Simulation summary

Formula, Case, Method, Remark, Result
α-cristobalite SiO2(101) surface with 4.9 single silanol groups per nm², "band of the O-H stretch of weakly hydrogen-bonded OH bonded to Si (the higher in wavenumber of 2 such; 2 modes per cell) at the reacting site after the step O-H* + HfCp2Me2 → O-Hf(C5H5)2Me* + CH4, in-plane cell area of 1.6 nm²", r2SCAN+rVV10, not checked against measurements; the product may have lower forms, I_IR per cell (E ⊥ surface) 56 km/mol
two-dimensional TaOBr2 monolayer with the NbOI2-type lattice, relaxed from a polar initial structure, LDA, not checked against measurements; it has no polar well, "cell length along the metal-oxygen chain axis 3.822 Å; lattice parameter along the halogen-bridged axis 6.850 Å; thickness from atomic positions (z_max − z_min) 4.17 Å; metal dimerisation, long minus short metal-metal distance across the halogen bridges 0.963 Å"
"dimerized Si(100) (2×1) with a monolayer of Br, one on each dimer atom", "In atom (in C2H6In; bonded to 2 C, and to Br of the surface) of reacted InMe3 (split into C2H6BrIn (with Br from the slab, with no bond to the surface) and CH3 (on Si)), at a coverage of 0.85/nm²", r2SCAN on r2SCAN+rVV10 geometries, other products may be lower, "ground-state Bader charge of In 1.24 e; In Bader charge (core-hole state, incl. hole charge) 1.58 e; increase in the adsorbate's Bader electron population with the core hole (an overestimate of the charge transfer) 0.33"
P21/c monoclinic phase of ZrO2 with Gd dopants at 12.5% of cation sites and charge-neutralizing O vacancies at 3.12% of sites, "in-plane lattice fixed to the polar phase's (001) plane at +2% biaxial strain, most stable orientation of this phase, one Zr28Gd4O62 special quasirandom structure", r²SCAN, not checked against measurements; a more distorted form of the stress-free polar phase is lower, ΔE vs. polar Pca21 film -66.8 meV per formula unit